Y2NBi (space group P4/nmm, No. 129), -2% equibiaxial strain in (110); AM05; volume 22.0 Å³ per atom